Calculated properties

Crystal	Space group	System	Method	Remark	Result
gold (Au)	Fm-3m, No. 225	Cl interstitial migration	PBEsol + harmonic transition-state theory on rescaled r2SCAN geometries and vibrations	not checked against measurements; the small cell strains the interstitial, raising its energy; the small cell strains the saddle, raising its energy; the barrier differs much at the rougher settings that chose the path; most of the impurity would be trapped at vacancies, so a measured diffusivity would be lower	log10 of the diffusivity in m²/s (100 °C) -12.3; log10 of the diffusivity in m²/s (400 °C) -9.5; log10 of the diffusivity in m²/s (800 °C) -8.2; activation energy of diffusion (Arrhenius slope at 400 °C) 0.47 eV; log10 of the diffusion prefactor D0 in m²/s (400 °C) -5.9
the aqueous cleavage of the Ge-N bond of GeF3-NH2 (a cluster model of the oxidised surface of a nitride of Ge) by HF2⁻	-	3 further explicit waters, etchant at 1 mol/L, associative path	PBE0-D3(BJ)/SMD//B3LYP-D4	this method missed its lab check	Gibbs energy of the fourth transition state relative to the separated reactants (Ge-F forms and H transfer, 25 °C) -29.6 kJ/mol; Gibbs energy of the fourth intermediate relative to the separated reactants (adduct, 25 °C) -91.0 kJ/mol; Gibbs energy of the fifth transition state relative to the separated reactants (Ge-N breaks, 25 °C) -22.5 kJ/mol; Gibbs energy of the product complex relative to the separated reactants (25 °C) -108.4 kJ/mol
TiN(111) surface with a complete O layer in place of the next N layer and H on a third of the O atoms	-	band of the rock of CH3 bonded to Si (the highest in wavenumber of 3 such; 3 modes per cell) at the reacting site after the step O-H* + SiMe3(NMe2) → O-SiMe3* + HNMe2, 0.9 nm² surface cell	r2SCAN+rVV10	such values missed their lab check in r2SCAN+rVV10; an idealized termination; the product may have lower forms	harmonic wavenumber (intensity-weighted mean) 868 cm-1; harmonic wavenumber with D in place of H 695 cm-1
MgO	Fm-3m	Al on Mg's site next to a vacancy of Mg, charge +1, spin 1, about C2v symmetry, nucleus: Mg with 6 O at 2.01 to 2.23 Å, 2.23 Å from the atom with the most spin, mean of 2 alike	HSE06 hybrid DFT	the isotropic part lacks core polarization	principal ²⁵Mg hyperfine value (smallest in size) 1.93 MHz; principal ²⁵Mg hyperfine value (middle in size) 3.22 MHz; principal ²⁵Mg hyperfine value (largest in size) 3.22 MHz
a-HfO2 surface at a coverage of 6.7 OH/nm²	-	band of the bend of OH bonded to two Hf (the 3rd highest in wavenumber of 6 such; 3 modes per cell), 1.2 nm² surface cell	DFT (PBEsol)	not checked against measurements; one small patch, and a learned potential made the glass; rough, from few k-points	infrared intensity (per cell, summed over both in-plane directions) 250 km/mol
parallel-aligned van der Waals bilayer of WSi2N4 with an AbBcBbA bottom layer and a BcCaCcB top layer	-	vertical pressure Pz = 2 GPa, site labels in bottom-up order, uppercase anions	optB86b-vdW	not checked against measurements	valence band maximum relative to the vacuum above -5.049 eV; conduction band minimum relative to the vacuum above -3.216 eV
interstitial O at the Σ5 (310)[001] symmetric tilt grain boundary in bcc Mo	-	one O atom per 0.31 nm² of boundary, pulled along its normal at 0 K with the lateral lattice held, 52-site bicrystal 5.2 Å across at its narrowest with boundaries 13 Å apart, strain counted from the clean bicrystal's length, tension positive	RPBE	-	normal stress (at 0% strain) -3.4 GPa; normal stress (at 3% strain) 7.5 GPa; normal stress (at 6% strain) 13.8 GPa; normal stress (at 9% strain) 16.9 GPa; normal stress (at 12% strain) 20.9 GPa; normal stress (at 13.5% strain) 22.2 GPa
bare, unpassivated (001) surface of the C54 polymorph of TiSi2	-	C atom (in CF; bonded to F, and to 2 Si and 2 Ti of the surface) of reacted CF2 (split into CF (on Si and Ti) and F (on Ti)), coverage = 0.64/nm2	PBEsol ΔSCF on r2SCAN+rVV10 geometries	not checked against measurements; the thin slab distorts; the surface is metastable, as it has a lower form; other products may be lower	core-level C 1s binding-energy shift (relative to C bonded to 2 F in gaseous CF2, after adding the adsorbate-free surface's work function) -9.33 eV
initially bare Si(100), with buckled dimers (p(2×2)), then modified (added HCl: 5.1 per nm²)	-	recoil ejection of H from the surface, kick along the outward normal to the H atom, which has 1 H-Si bond to the surface and lies 0.81 Å below the highest atom, 1.18 nm² cell at 0 K	r2SCAN meta-GGA	this method missed its lab check on differences between elements' cohesive energies	frozen-atom removal energy (to take neutral H far away with every atom frozen) 3.60 eV
Cl interstitial in 3:2:1 (In:Ga:Zn) amorphous In-Ga-Zn oxide	-	where at net charge -1 it sits as a chloride ion forming 2.48 Å, 2.60 Å and 2.77 Å Cl–In bonds, electron chemical potential at the CBM, referred to (1/2)Cl2	DD-PBE0	a learned potential made the glass; not checked against measurements; one site in one model	formation energy (charge -1) -0.89 eV
nickel monoaluminide (NiAl)	Pm-3m, No. 221	K diffusion via vacancies, on the Al sublattice, in a pair with one Al vacancy	r2SCAN meta-GGA	not checked against measurements; in the lowest pair an atom of Ni has filled the Al vacancy and left its own site empty	solute-vacancy binding energy (positive if they attract) 1.08 eV
thermal ALD of Pt on Pt(111) using Pt(CH3)2(COD) followed by O2	-	doses: 10 Pa for 2 s then 100 Pa for 10 s, with 5 s purges, cod: 1,5-cyclooctadiene	a mean-field microkinetic model on r2SCAN+rVV10//rev-vdW-DF2 (worse than guessing on published processes)	this model missed its lab check; the precursor already loosens a ligand as it lands; the model has no sink for the precursor's carbon, so any that stays limits growth; self-limited growth	net Pt growth per cycle (400 °C) 2.6 atoms/nm²
amorphous In-Ga oxide (In:Ga = 2:1)	-	In atom (with a share of the trapped electrons; neighbours O at 2.17, 2.20, 2.23 and 2.44 Å; nearest metal In at 2.83 Å; 1.68 Å from the defect) at an O vacancy (charge 0; the missing O was bonded to 2 In and 1 Ga; nearest metals In at 1.7 Å, In at 1.9 Å, Ga at 2.0 Å, In at 3.6 Å and In at 3.8 Å)	LAK on r2SCAN geometries	such values missed their lab check, which had only other elements; a learned potential made the glass	quadrupole coupling C_Q of ¹¹⁵In -197 MHz; field-gradient asymmetry η 0.59
hydroxyl-covered (0001) face of alpha-Al2O3 bearing 15.3 bridged OH groups per square nanometre	-	O atom (in C3H8AlO2; bonded to H and Al) of the adsorbed product of the step O-AlMe(OiPr)* + H2O → O-Al(OH)(OiPr)* + CH4 (earlier: AlMe2(OiPr) monomer binds at O-H and loses Me as CH4), coverage = 0.73/nm2	r2SCAN on r2SCAN+rVV10 geometries	the product may have lower forms	adsorbate's gain of Bader electrons with the core hole (which overstates the charge transfer) 0.13
interstitial H near the interface of pseudomorphic Al0.25Ga0.75As on GaAs(001)	-	0.1 Å into the GaAs from interface 1, bonded to 1 As + 1 Ga at charge +1, bonded to 1 Ga at charge -1	HSE06 hybrid DFT	one site in one model; a metastable level; this method missed its lab check	vertical level above valence band of GaAs (charge +1 to 0) 1.44 eV; relaxation energy after the vertical transition (charge +1 to 0) 0.22 eV; vertical level above valence band of GaAs (charge 0 to +1) 0.87 eV; relaxation energy after the vertical transition (charge 0 to +1) 0.35 eV; mass-weighted displacement ΔQ between the charge states (+1/0) 2.8 amu^½ Å
the gas-phase oxidative addition RhCl3 + H2O → RhH(OH)Cl3	-	-	transition-state theory with Eckart tunneling on ωB97M-V//ωB97X-D3(BJ)	this method missed its lab check on rates; a ground state's spin is unsure; needs a change of spin, so may be far slower; may be far slower at low pressure; a path in another spin may be far faster	log10 of the reaction probability per collision (100 °C, triplet path, high-pressure limit) -25.1; log10 of the reaction probability per collision (200 °C, triplet path, high-pressure limit) -20.6; log10 of the reaction probability per collision (300 °C, triplet path, high-pressure limit) -17.6; log10 of the reaction probability per collision (400 °C, triplet path, high-pressure limit) -15.4
a free-standing (010) film of 6 cation layers cut from polar orthorhombic (Pca21) ZrO2	-	polar axis c, with 2 NH3 taken up on each face per 27 Å² cell	one-shot HSE06 on r2SCAN+rVV10 orbitals and geometries	this method missed its lab check; sensitive to the arrangement of H; the k-mesh can miss a band edge	ionisation energy (from the bulk band edge, mean of both faces) 5.29 eV
step NiCl* → Ni* + Cl* on the Si-terminated NiSi2(111) surface with a Ni precoverage of 15.6 nm⁻²	-	supercell area of 1.15 nm²	r2SCAN+rVV10//rev-vdW-DF2	this method puts whole depositions too far uphill	reaction energy (each species adsorbed separately) 0.67 eV
the aqueous cleavage of the Si-N bond of Si(OH)2F-NHSiH3 (a cluster model of silicon nitride) by water (helped by NH3)	-	3 further explicit waters, etchant at 1 mol/L, associative path	ωB97M-V/SMD//B3LYP-D4	this method missed its lab check	electronic energy of the reactant complex relative to the separated reactants -57.0 kJ/mol; electronic energy of the first transition state relative to the separated reactants (Si-O forms and H transfer) -30.7 kJ/mol; electronic energy of the first intermediate relative to the separated reactants (adduct) -66.3 kJ/mol; electronic energy of the second transition state relative to the separated reactants (H transfer) -40.6 kJ/mol; electronic energy of the second intermediate relative to the separated reactants (adduct) -69.5 kJ/mol; electronic energy of the third transition state relative to the separated reactants (Si-N breaks) -54.9 kJ/mol
transition state of the gas-phase protolysis InCp + HCl → InCl + CpH	-	singlet PES	ωB97X-D3(BJ)	-	In-C distance (breaking bond) 2.66 Å; In-C Mayer bond order (breaking bond) 0.79; H-Cl distance (breaking bond) 1.42 Å; H-Cl Mayer bond order (breaking bond) 0.66; In-Cl distance (forming bond) 2.85 Å; In-Cl Mayer bond order (forming bond) 0.32
alpha-cristobalite SiO2 (101) surface carrying 4.9 × 10¹⁴ single silanols/cm²	-	band of the antisymmetric C-H stretch of CH3 bonded to N (the lower in wavenumber of 2 such; 3 modes per cell) at the reacting site after the step O-SiMe3* + Sn(NMe2)4 → O-Sn(NMe2)3* + SiMe3(NMe2) (earlier: SiMe3(NMe2) binds at O-H and loses NMe2 as HNMe2), 1.6 nm² surface cell	DFT (PBEsol)	not checked against measurements; the product may have lower forms	infrared intensity (per cell, field normal to the surface) 8.0 km/mol
P-4m2 Si3Ge with 7.5×10²⁰ Tl atoms/cm³ occupying 2.08% of the Si positions	-	ordered alloy, periodic neutral dopants, site beside 2 Si and 2 Ge, undoped r2SCAN lattice, site symmetry mm2, no SOC	TASK on r2SCAN geometries	the same calculation in HSE06 missed its lab check; another form is close in energy, and other methods may prefer it	calculated change in the band gap (undoped host with as many holes in jellium) 0.017 eV; optical effective mass (undoped host with as many holes in jellium) 0.316 m_e; unscreened plasma energy (undoped host with as many holes in jellium) 1.81 eV
the gas-phase protolysis WO(OH)3F + H2O → WO(OH)4 + HF	-	-	PBE0-D3(BJ)//ωB97X-D3(BJ)	the same calculation in ωB97M-V missed its lab check on activation energies; the saddle lies below the separated products	activation enthalpy at 298 K (from separated reactants, singlet path) 7.2 kJ/mol
Cl monomer on Rh(111)	-	-	RPBE	not checked against measurements	adsorption energy from the free atom (negative if bound) -3.040 eV
a single Mn adatom at an A step (with a square microfacet) of Cu(111)	-	-	RPBE	-	energy at the step's foot relative to the terrace -0.562 eV
A-lanthanum oxide	-	vanadium incorporated on the La sublattice, net magnetization 1 μB (q = +3), 0 μB (q = +2)	r2SCAN meta-GGA	one charge would lose its carrier to a band	mass-weighted displacement ΔQ between the charge states (+3/+2) 3.11 amu^½ Å; largest displacement of an atom between the charge states (+3/+2) 0.16 Å
B4 zinc oxide	-	Li–Li defect pair (Li_Zn–Li_Zn), most favourable atomic arrangement for each defect charge	DD-r2SCAN	the pair may not be bound; not checked against measurements	transition level above valence band (-1/-2) 1.56 eV; pressure coefficient of the transition level's height above the valence band (-1/-2) -19 meV/GPa; pressure coefficient of the transition level's depth below the conduction band (-1/-2) 34 meV/GPa
4H-silicon carbide	-	F–C defect pair (F_i–C_i), 4H polytype, charge -3, atom: Si with 5 C at 1.82 to 1.98 Å, 2.0 Å from the defect	r2SCAN ΔSCF	such values missed their lab check; the frozen core may make Si's shifts 10 to 20% too large	core-level Si 2p binding-energy shift (relative to the same site in the perfect crystal) -1.44 eV; core-level Si 2p binding-energy shift (relative to the mean over Si's sites in the perfect crystal) -1.42 eV; initial-state part of the Si 2p shift (relative to the same site in the perfect crystal) -1.33 eV; final-state (screening) part of the Si 2p shift (relative to the same site in the perfect crystal) -0.11 eV
hexagonal gallium nitride	-	vacancy–Fe defect pair (V_N–Fe_Ga), net magnetization 4 μB (q = 0), 3 μB (q = -1)	DD-r2SCAN + one-dimensional multiphonon theory with HSE06 coupling	a real capture probably passes through an excited state; other routes probably dominate; such values missed their lab check badly, and real capture can be far faster	direct multiphonon capture cross-section at 300 K (electron capture at charge 0) 1.5e-18 cm²
bare W(110)	-	Cl atom (bonded to 3 W of the surface) of the adsorbed product of the step TiCl4 → TiCl3* + Cl*, coverage 0.88 per nm²	r2SCAN+rVV10	the product may have lower forms	shortest bond length Cl-W (to the surface) 2.50 Å; longest bond length Cl-W (to the surface) 2.57 Å; height above the adsorbate-free surface's top heavy atom 1.9 Å
β-Si3N4(0001) with NH2 at 6.0 × 10¹⁴ cm⁻² and NH at 6.0 × 10¹⁴ cm⁻²	-	reaction Si-N-H* + Si2Cl6 → Si-N-Si(SiCl3)Cl2* + HCl (next cycle's ligand exchange; following N-H* + SiCl4 → N-SiCl3* + HCl and then N-SiCl3* + NH3 → N-SiCl2(NH2)* + HCl and then N-SiCl2(NH2)* + NH3 → N-SiCl(NH2)2* + HCl and then N-SiCl(NH2)2* + NH3 → N-Si(NH2)3* + HCl; the grafted Si is bonded to one NH of the surface; SiCl3 = trichlorosilyl), cell area 1.50 nm²	HSE06-D3(BJ)//r2SCAN+rVV10 with a CCSD(T) cluster correction	r2SCAN+rVV10 missed its lab check on barriers	activation barrier (from the adsorbed state) 0.39 eV; transition-state energy (relative to the separated reactants) -0.66 eV; reverse barrier (from the adsorbed products) 0.18 eV; overall barrier (largest rise from any state to a later one, desorption included) 0.53 eV
a bilayer of GaSe-type Ga2SSe (Se-Ga-Ga-S from the bottom) on HfS2 in AbC BaaB stacking	-	sites lettered from the bottom, anions in capitals, strained to a common lattice	rev-vdW-DF2	not checked against measurements	valence band maximum relative to the vacuum above -6.301 eV; conduction band minimum relative to the vacuum above -5.572 eV